Simulation summary

- HfZrO4 in No. 7, lanthanum–tungsten complex (La_{Zr}–W_{Hf}), polar orthorhombic phase, Hf and Zr in alternate (001) planes, charge -3, spin 1, about C1 symmetry, nucleus: O with 2 Zr at 2.00 to 2.10 Å and 1 W at 2.07 Å, 2.07 Å from the atom with the most spin: PBEsol on HSE06 geometries (remark: the sign means little, as η is near 1) nuclear quadrupole coupling constant of ¹⁷O 1.74 MHz
- baddeleyite (ZrO2), aluminum–nitrogen complex (Al_{Zr}–N_{O}), C1-symmetric defect at the 3-fold O site, q = +2: r2SCAN meta-GGA ⟨d(N–O)⟩ over 2 O neighbors of the defect N 1.439 Å, ⟨d(Al–O)⟩ over 3 O neighbors of the defect Al 1.863 Å, total spin magnetic moment 0 Bohr magnetons